First-principles data

| crystal | space group | system | method | lowest optical phonon at the zone centre (negative if imaginary) [cm⁻¹] |
|---|---|---|---|---|
| AlBaGaSe₄ | P4/nbm, tetragonal | +1.5% (001) biaxial strain | r2SCAN | 35.29 |
| CoMn₂Sn | F-43m, cubic | - | r2SCAN | 142.7 |
| PtSrTe | I4₁md, tetragonal | - | PBEsol | 32.84 |
| Ag2BiSbSe4 | P2/m | - | r2SCAN | 29.58 |
| AuCu₂PdPt | Cm, monoclinic | under 2.5 GPa pressure | PET-OMat-S (machine-learned potential) | 93.42 |
| NbRh | P2/m | - | PET-OMat-S (machine-learned potential) | 83.22 |
| AlBHfTi₂ | P4/mmm, tetragonal | - | r2SCAN | 164.0 |
| ordered W₀.₅Mo₀.₅Se₂ | Cm, monoclinic | - | rVV10 | 96.08 |